First-principles data

compound & space group & system & functional & remark & ε(0) & experimental value \\
\hline
CsAuCdSe2 & Cmme & - & r²SCAN & - & 10.2 & - \\
orthorhombic calcium metagermanate perovskite & - & uniaxial strain ε = +0.5% along [001] & r2SCAN+D3(BJ) & - & 17.6 & CaGeO3 (perovskite, Pnma): static permittivity = 25 (approximate, decompressed high-pressure phase, infrared reflectivity) \\
Rb2Zn2OSe2 & C2/m & +1% uniaxial strain along [100] & PBEsol & - & 10.3 & - \\
Sr2Li2SSeF2 & P4mm & - & PBEsol & - & 10.7 & - \\
MgTlBiCl6 & P312 & +1.2% equibiaxial strain in (11-20) & r²SCAN & - & 10.4 & - \\
Ra2LaSbO6 & R-3 & keeping the Ra2LaBiO6 lattice & r²SCAN & doubtful & 33.0 & - \\
chalcopyrite MgSnP2 & - & - & r²SCAN & - & 10.6 & - \\
spinel cadmium aluminum oxide & - & - & PBEsol & - & 9.6 & - \\